First-principles data

| Formula | Space group | System | Functional | Result |
|---|---|---|---|---|
| Ag2 Bi1 Na4 Sb1 | Amm2 | - | OFR2 | computed widest gap near the Fermi level 0.678 eV; computed gap between filled and empty levels 0.678 eV |
| Ag1 Al3 As2 Se2 | P-4m2 | sulfur substitutional on selenium, 1 in 8 | r2SCAN+D4 | computed widest gap near the Fermi level 1.703 eV; computed gap between filled and empty levels 1.703 eV |
| scheelite-type calcium tungstate | - | manganese substitutional on calcium, 25% Mn | DD-PBE0 | computed widest gap near the Fermi level 6.469 eV; computed gap between filled and empty levels 6.469 eV; net spin moment of the cell 5 μB; largest spin moment on one atom 4.633 μB |
| ordered Mg0.125Cd0.875Te | Cm | - | HSE06 | computed widest gap near the Fermi level 1.639 eV; computed gap between filled and empty levels 1.639 eV |